Computed values

Within r²SCAN+rVV10//rev-vdW-DF2, HCHO(ads) → HCO(ads) + H(ads) on acetylacetonate-covered Ru(0001) (2.5 ligands/nm²) (1.59 nm² cell, acac: acetylacetonate) (remark: the same calculation in rev-vdW-DF2 missed its lab check on clean surfaces' barriers; any barrier to entering the layer is left out) is found to have an energy of the transition state relative to the gas-phase reactant of -1.03 eV.
S(Si)-Ga(Si) in diamond cubic Si (most stable geometry for each charge state) was studied in HSE06, where its relaxation volume (charge 0) equals 1.9 Å³, its slope of the formation energy with tensile biaxial strain in the (001) plane (charge 0) equals -15 meV/%, its slope of the formation energy with tensile strain under uniaxial stress along [110] (charge 0, minimum over orientations) equals -19 meV/% and its slope of the formation energy with tensile strain under uniaxial stress along [110] (charge 0, maximum over orientations) equals 5 meV/%.